Y5Zn2Bi (I4/mcm) by r2SCAN (remark: the magnetic order is undecided) → largest atomic moment 0.05 μB, magnetisation 0.02 T, size of the spin polarisation at Fermi level 36 %, lead of parallel spins over the best other order 0.0 meV per magnetic atom
monoclinic Zr₂TiS₃Cl₃ (P2/c) by r2SCAN+rVV10 → largest atomic moment 0.88 μB, magnetisation 0.00 T, lead of parallel spins over the best other order -80 meV per magnetic atom
rhombohedral NaCaFe₆Ti₇TaO₂₄ (R3) by r2SCAN+U (remark: the magnetic order is undecided) → largest atomic moment 3.43 μB, magnetisation 0.00 T, lead of parallel spins over the best other order 0.0 meV per magnetic atom
orthorhombic thallium ruthenium oxide Tl₂RuO₄ (Pnma) by r2SCAN+U → largest atomic moment 0.78 μB, magnetisation 0.00 T, lead of parallel spins over the best other order -8 meV per magnetic atom